First-principles data

formula & symmetry & functional & remark & formation energy per atom [eV per atom] \\
\hline
Nb2W2Mo3 & C2/m & SG4 & doubtful: it includes the strain energy of another functional's geometry & -0.08 \\
monoclinic AgZnGaSe$_3$ (silver zinc gallium selenide) & Cm & SevenNet-0 (machine-learned potential) & - & -0.53 \\